DFT results

With r²SCAN+rVV10, we obtain for a 2D form of Hf3 S6 Se2 Sn1 (both in-plane lattice constants changed by +3%) an E_strain of 19.46 meV atom⁻¹ and a mean in-plane stress (σxx + σyy)/2 (negative in compression) of 2.510 N/m.
Calculations on GeSi9 (Cm) with SCAN yield an atomic volume of 20 Å^3/atom.
With SevenNet-0 (machine-learned potential), we obtain for In4SbAs2P (P-42m) (-3% biaxial strain in the (110) plane, other dimensions held) an E_strain of 17.68 meV atom⁻¹ and an avg. in-plane stress (+ = tension) of -3.338 GPa.
With GGA-PBEsol, we obtain for K2 P1 Pb2 Sb1 (#156) (remark: doubtful: the gap is so narrow that the bands may be inverted) a hole effective mass (harmonic mean over directions) of 0.232 mₑ.
With optB88-vdW, we obtain for Al1 O3 Y1 (#167) a formation energy per atom of -3.7 eV atom⁻¹. Experiment gives Al1 O3 Y1 (perovskite, Pnma) a formation enthalpy of -1813.4 kJ/mol (298 K).
With r²SCAN, we obtain for Ga1 Mo3 (#223) (fixed V3Ga cell) an average DOS within approximately ±0.2 eV of the Fermi level of 0.342 states/eV per atom.
Calculations on chalcopyrite MgSiN2 with LDA yield a calculated band-gap energy of 3.4 eV. In experiments on MgSiN2 (Pna21), the band gap is 5.6 eV (X-ray emission and absorption).
With PET-MAD-S 1.6 (machine-learned potential), we obtain for Al8 Cu4 Lu1 (#139) ((001) plane strained biaxially by -0.5%) an E_strain of 0.489 meV atom⁻¹ and an avg. in-plane stress (+ = tension) of -1.075 GPa.